DFT results

| Crystal | Case | Theory | Remark | Result |
|---|---|---|---|---|
| antiparallel bilayer of GaSe in AbbA CbbC stacking | sites lettered from the bottom, anions in capitals | r2SCAN+rVV10 | not checked against measurements | energy relative to AbbA BaaB stacking 2.03 meV per unit cell |
| an antiparallel bilayer of InSe with its upper layer shifted 5/12 of the cell's long diagonal from AbbA AccA stacking | sites lettered from the bottom, anions in capitals, AbbA BaaB is at 1/3 | r2SCAN+rVV10 | not checked against measurements | energy relative to AbbA BaaB stacking 9.97 meV per unit cell; interlayer distance between facing atomic planes 3.221 angstrom |
| bilayer of GaSe-type In2SSe (Se-In-In-S from the bottom) on InSe in AbbA CbbC stacking | sites lettered from the bottom, anions in capitals, strained to a common lattice | optB86b-vdW | not checked against measurements; sensitive to the choice of valence shells | energy relative to AbbA BaaB stacking -5.32 meV per unit cell; interlayer distance between facing atomic planes 2.985 angstrom |
| antiparallel bilayer of GaSe-type AlTe on InSe midway between AbbA BaaB and AbbA CbbC stacking | sites lettered from the bottom, anions in capitals, strained to a common lattice | r2SCAN+rVV10 | not checked against measurements | energy relative to AbbA BaaB stacking 17.34 meV per unit cell; interlayer distance between facing atomic planes 3.493 angstrom; ΔV (top vacuum − bottom vacuum) 100.7 mV |